First-principles data

According to a learned potential (on structures that it relaxed and DFT didn't), ZrOsIr4 (space group P4/mmm) (ion: Ir, by: vacancy, directions: 1) has an E_m for Ir vacancy migration (ML potential) of 2.85 eV.